DFT results

We ran PBEsol on Fe2Co7Pt3 (Cm) and found that its net magnetic moment μ is 1.51 μB/atom.